First-principles data

formula, case, method, remark, result
5-layer stack of BN in Ab Ba Ac Ca Ac stacking, "stacking listed bottom to top, anions in uppercase", r2SCAN+rVV10, not checked against measurements, valence band edge E_v relative to the upper vacuum level (at fractional position 0.95 along the line from Γ to K) -5.969 eV; VBM weight on layer 1 from the bottom 62 %; VBM weight on layer 2 from the bottom 38 %; VBM weight on layer 3 from the bottom 1 %; VBM weight on layer 4 from the bottom 0.00 %; VBM weight on layer 5 from the bottom 0.00 %
3-layer stack of H-MoTe2 in AbA BcB CaC stacking, "stacking listed bottom to top, anions in uppercase", DFT-LDA, not checked against measurements, valence band edge E_v relative to the vacuum above the top surface -5.075 eV; vacuum-aligned CBM (top-side vacuum reference) -4.236 eV